DFT results

compound  space group  case  theory  result
cubic La₂FeAlO₆  Fm3̄m  -  MACE-MPA-0 (machine-learned potential)  lowest optical-branch frequency at the BZ center (negative for an imaginary mode) -189.7 1/cm
monoclinic Zr₂N₂O  P2₁/m  -  r²SCAN  lowest optical-branch frequency at the BZ center (negative for an imaginary mode) 38.62 1/cm
NbWSe4  Cmmm  -  GGA-PBEsol  lowest optical-branch frequency at the BZ center (negative for an imaginary mode) -34.45 1/cm
trigonal Ge₅Si  P3m1  (112̄0) in-plane biaxial strain of +1.5%  MACE-MPA-0 (machine-learned potential)  lowest optical-branch frequency at the BZ center (negative for an imaginary mode) 64.19 1/cm
trigonal SnPtS₃Se  P3m1  (0001) in-plane biaxial strain of -0.8%  PBE+D3(BJ)  lowest optical-branch frequency at the BZ center (negative for an imaginary mode) 26.59 1/cm
Pb2HfTiO6  Amm2  -  GGA-PBEsol  lowest optical-branch frequency at the BZ center (negative for an imaginary mode) 19.52 1/cm
ScAlN2  P3m1  +2.4% uniaxial strain along [11-20]  GGA-PBE  lowest optical-branch frequency at the BZ center (negative for an imaginary mode) 206.8 1/cm; average high-frequency dielectric constant 5.906
trigonal Cu₂CdSnO₄  P3̄m1  -  MACE-MPA-0 (machine-learned potential)  lowest optical-branch frequency at the BZ center (negative for an imaginary mode) 31.22 1/cm
cubic Cd₃GaN  Pm3̄m  -  GGA-PBEsol  lowest optical-branch frequency at the BZ center (negative for an imaginary mode) -36.12 1/cm
CoPt2Cu  P-6m2  -  PET-OMat-S (machine-learned potential)  lowest optical-branch frequency at the BZ center (negative for an imaginary mode) 54.47 1/cm
greenockite (cadmium sulphide)  -  [112̄0], [0001] shear strain component = +4.5%  MACE-MPA-0+D3(BJ) (machine-learned potential)  lowest optical-branch frequency at the BZ center (negative for an imaginary mode) 33.42 1/cm
MgAgAs-type ScAuSn  -  under uniaxial strain of +3% in the [001] direction  GGA-PBE  lowest optical-branch frequency at the BZ center (negative for an imaginary mode) 139.7 1/cm
tetragonal Mg₂CdZnS₄  I4̄2m  -  GGA-PBE  lowest optical-branch frequency at the BZ center (negative for an imaginary mode) 76.31 1/cm; average high-frequency dielectric constant 4.923; n∞ (orientational average) 2.219; birefringence Δn (ne − no) -0.036
pyrite-type germania  -  -  CHGNet 0.3.0+D3(BJ) (machine-learned potential)  lowest optical-branch frequency at the BZ center (negative for an imaginary mode) 170.8 1/cm
orthorhombic MgW  Cmmm  -  LDA  lowest optical-branch frequency at the BZ center (negative for an imaginary mode) 114.9 1/cm
zinc-blende gallium(III) arsenide  -  (001) in-plane biaxial strain of -2.4%  GGA-PBE  lowest optical-branch frequency at the BZ center (negative for an imaginary mode) 260.4 1/cm